optB88-vdW run on Sn2Se3 (P-3m1), sheet, 2 layers finished: density of states N(E) averaged over approximately EF ± 0.2 eV = 0.514 states/eV per atom